Calculated properties

At the r2SCAN level, an O atom (bonded to 2 In and 1 Ga; to 3 In and 1 Ga without the defect; 3.15 Å from the defect) at an O vacancy holding two H (charge 0; as two H on metals; the missing O was bonded to 2 In, 1 Ga and 1 Zn; nearest metals Zn at 2.0 Å, Ga at 2.4 Å, In at 2.5 Å, In at 2.5 Å and Ga at 3.3 Å) in low-density amorphous structure of InGaZnO₄ at 4.75 grams per cubic centimetre (remark: such values missed their lab check; a learned potential made the glass) shows a C_Q(¹⁷O) of 1.81 MHz and an electric field gradient asymmetry parameter of 0.66.